Computed values

| Crystal | Symmetry | System | Functional | Remark | Result |
|---|---|---|---|---|---|
| Sr2Ga3(001) surface | Cmcm | 6.5 Å thick film | r2SCAN | - | surface energy γ 0.86 J/m2 |
| stannite-type Cu2ZnSnSe4 | - | substitutional Ir impurity at the Cu site, 1 of 8 replaced | HSE06 | doubtful: the moment doesn't fit the electron count, so bands are partly filled on this k-mesh | calculated ε(lowest unoccupied) − ε(highest occupied) 0.000 eV; total magnetic moment per cell 1.236 Bohr magnetons; maximum atom-resolved spin moment 0.712 Bohr magnetons |
| Fe3Co4NiB4 | Cmm2 | neutral Ni-on-Fe antisite (next to 4 B, 8 Co, 2 Fe and 1 Ni), 36-atom supercell | HSEsol | - | electronic density of states near the Fermi level (within about 0.4 eV) 0.235 states/eV per atom; near-EF spin polarization -13.52 %; total magnetic moment per cell 39.51 Bohr magnetons; maximum atom-resolved spin moment 2.983 Bohr magnetons |
| Au3Zn(11-20) surface | P-6m2 | 8.7 Å thick film | LDA | - | calculated energy band gap 0.00 eV |
| ZrTaW2C4 | P21/m | - | r2SCAN | - | a 6.290 Å; b-axis length 3.136 Å; unit-cell edge length c 9.521 Å; ρ 12.77 g cm⁻³; average distance from each atom to its closest neighbor 2.181 Å; angle β between the conventional lattice vectors a and c 107.6 degrees |
| Ir2BiO6(11-20) surface | P-31m | 10.6 Å thick film | r2SCAN | not the ground state | magnetization M 0.21 μB/atom |
| ScHf3C2S2(11-20) surface | P3m1 | 6.7 Å thick film | PBEsol | - | surface energy γ 2.47 J/m2 |
| Cs2PtH4 | P42/mnm | - | HSE06 | - | atomic volume 24.4 Å3/atom |
| AlSb | F-43m | Pb substituting for Al, 1 in 27 | mBEEF | doubtful | total magnetic moment per cell 0.243 Bohr magnetons; maximum atom-resolved spin moment 0.027 Bohr magnetons |
| MnPd4(001) surface | I4/m | 7.8 Å thick film | vdW-DF-C09 | not the ground state | calculated energy band gap 0.00 eV |
| ordered LaPtSb0.5P0.5 | P3m1 | - | PET-OMat-S (machine-learned potential) | - | atomic volume 23.6 Å3/atom |
| LaAgSeTe | R-3m | substitutional Bi impurity at the Se site, 1 of 8 replaced | N12 | doubtful: the moment doesn't fit the electron count, so bands are partly filled on this k-mesh | total magnetic moment per cell 0.768 Bohr magnetons; maximum atom-resolved spin moment 0.146 Bohr magnetons |